Simulation summary

1. Ta<sub>4</sub>WMo (P4/mmm, #123): DFT-HSE06 heat of formation -0.13 eV per atom
2. In<sub>2</sub>AlGaSe<sub>4</sub> (C2, #5): r2SCAN+rVV10 heat of formation -0.69 eV per atom
3. LaY<sub>2</sub>Cd (P4/mmm, #123): DFT-r2SCAN heat of formation -0.18 eV per atom
4. Fr<sub>2</sub>Li<sub>2</sub>ZnCuPo<sub>4</sub> (C222, #21): DFT-PBEsol heat of formation -0.55 eV per atom